Simulation summary

LiCdZnF6 in P42nm, No. 102 was studied in DFT (r2SCAN), where its magnetic moment at the Cd site equals 0.10 μB and its magnetic moment at the Zn site equals 0.20 μB.
ZrAsH in P-6m2, No. 187 was studied in DFT (r2SCAN), where its total solar absorptance of an opaque surface equals 54 %, its T_lum (film thickness 10 nm) equals 17 %, its spectral width of the indefinite-permittivity range equals 0.00 eV and its mean imaginary part of the interband dielectric function from 800 to 2500 nm equals 6.6.
Within DFT (r2SCAN), hexagonal GdInO3 is found to have a principal component of the electric field gradient at the indium site of -13.6 ×10²¹ V/m², an EFG asymmetry parameter η at the In site of 0.04, an In quadrupolar coupling constant C_Q (absolute value) of 254 MHz and a highest ν_NQR(In) of 42.3 MHz.
Within r²SCAN shifted to the HSE06 gap, LiLu(CN2)2 in Pbcn is found to have a zero-frequency electronic refractive index of 1.95, an electronic contribution to the dielectric constant of 3.81, a refractive index at 589 nm of 2.00, an optical anisotropy Δn in the long-wavelength limit of 0.658, a birefringence Δn at 589 nm of 0.715 and an Abbe number of 29.
Within DFT (r2SCAN), Ba2Am(BO3)2 in C2/m, No. 12 is found to have a Ba 5d PDOS at E_F (states/eV/Ba atom) of 0.014, an Am 6d PDOS at E_F (states/eV/Am atom) of 0.013, an Am 5f PDOS at E_F (states/eV/Am atom) of 0.78, a B 2p PDOS at E_F (states/eV/B atom) of 0.002 and an O 2p PDOS at E_F (states/eV/O atom) of 0.008.
Mg5Au in Cmmm, No. 65 was studied in DFT (r2SCAN), where its bulk resistivity times mean free path along the axis where the product is largest equals 13.6 ×10⁻¹⁶ Ω m².
Within r²SCAN+U+rVV10, CsTiBr3 in C2/m, No. 12 is found to have a net magnetic moment μ of 0.00 μ_B/atom.
Rb4RaCl6 in Cmcm, No. 63 was studied in r²SCAN+rVV10, where its mean Bader charge on rubidium atoms equals 0.85 e, its mean Bader charge on radium atoms equals 1.65 e and its mean Bader charge on chlorine atoms equals -0.84 e.
C7H8BNO2 in P212121, No. 19 was studied in r²SCAN+rVV10, where its cell volume per atom equals 8.8 Å³/atom.
Within DFT (r2SCAN), ScPt2Si2 in P4/nmm, No. 129 is found to have a mean Bader charge on scandium atoms of 1.66 e, a mean Bader charge on platinum atoms of -1.85 e and a mean Bader charge on silicon atoms of 1.02 e.
Within DFT (r2SCAN), CrPd15In4 in P4/mmm is found to have an In 5p PDOS per atom integrated over occupied states of 1.9 and a centroid of the occupied In 5p PDOS (E_F = 0) of -3.65 eV.
Within DFT (r2SCAN), SrVCoP2 in I-4m2 is found to have a G-modulus of 41.3 GPa, a Young's modulus (Y) of 106 GPa, a lateral contraction ratio ν of 0.28, a D_calc of 4.83 g/cc, a bulk modulus of 79.7 GPa and a universal anisotropy factor A_U of 0.68.
Within DFT (r2SCAN), Sc3HfRh2 in Pmc21, No. 26 is found to have a color coordinate L* of 75, an a* (CIELAB colour) of 0.00, a b* of 1 and a chroma (C*_ab) of 1.
Within DFT (r2SCAN), KNa2Ag3P2 in R-3m, No. 166 is found to have an ab-plane hole mass of 0.41 m₀ and a hole effective mass along the c axis of 1.1 m₀.
Within DFT (r2SCAN), Hf2NbZn6 in P6/mmm is found to have a density of states at the Fermi energy including spin-orbit interaction of 0.58 per eV per atom and a cohesive energy with SOC of 3.24 eV per atom.
The 155Gd Mössbauer effect in huntite-type GdFe3(BO3)4 was studied in DFT (r2SCAN), where its δ(Gd) relative to the SmPd3 source equals 0.57 mm/s, its signed quadrupole coupling constant (QCC) of Gd equals -4.11 mm/s, its principal component of the electric field gradient at the gadolinium site equals -9.34 ×10²¹ V/m² and its EFG asymmetry parameter η at the Gd site equals 0.00.
CaYRh2As2 in P-3m1 was studied in DFT (r2SCAN), where its principal component of the electric field gradient at the rhodium site equals 6.76 ×10²¹ V/m², its EFG asymmetry parameter η at the Rh site equals 0.00, its principal component of the electric field gradient at the arsenic site equals 4.65 ×10²¹ V/m², its EFG asymmetry parameter η at the As site equals 0.00, its As quadrupolar coupling constant C_Q (absolute value) equals 34.9 MHz and its highest ν_NQR(As) equals 17.5 MHz.
La2YPt2 in P4/mbm, No. 127 was studied in DFT (r2SCAN), where its free-carrier plasma energy without interband screening equals 2.83 eV, its lowest unscreened intraband plasma energy over electric-field directions equals 2.78 eV, its lowest volume plasmon energy E_p equals 11.25 eV, its plasmonic figure of merit −ε′/ε″ at 633 nm equals 0.48, its total solar absorptance of an opaque surface equals 41 % and its T_lum (film thickness 10 nm) equals 37 %.
K2HgUI6 in R3, No. 146 was studied in r²SCAN+U, where its net magnetic moment μ equals 0.20 μ_B/atom.
TlRe3Se4Cl2 in P-1, No. 2 was studied in r²SCAN+rVV10 shifted to the HSE06 gap, where its zero-frequency electronic refractive index equals 2.97, its electronic contribution to the dielectric constant equals 8.82, its refractive index at 589 nm equals 3.33, its optical anisotropy Δn in the long-wavelength limit equals 0.197, its birefringence Δn at 589 nm equals 0.347 and its E_onset (direct absorption, α = 1/μm) equals 2.39 eV.
RbK2Sn2Cl7 in Imm2 was studied in r²SCAN+rVV10, where its cell volume per atom equals 33.3 Å³/atom.
Within DFT (r2SCAN), Sr2AuGe3 in Fmmm, No. 69 is found to have a color coordinate L* of 72, an a* (CIELAB colour) of -3, a b* of 0.00 and a chroma (C*_ab) of 3.
Within DFT (r2SCAN), Rb2Au2Sn in C2/c, No. 15 is found to have a spectral width of the indefinite-permittivity range of 0.00 eV and a mean imaginary part of the interband dielectric function from 800 to 2500 nm of 24.
Within DFT (r2SCAN), Sc2IrAu in P4/mmm, No. 123 is found to have a Sc 3d PDOS per atom integrated over occupied states of 1.9, a centroid of the occupied Sc 3d PDOS (E_F = 0) of -2.76 eV, an Ir 5d PDOS per atom integrated over occupied states of 8.1, a centroid of the occupied Ir 5d PDOS (E_F = 0) of -2.78 eV, an Au 5d PDOS per atom integrated over occupied states of 9.6 and a centroid of the occupied Au 5d PDOS (E_F = 0) of -5.56 eV.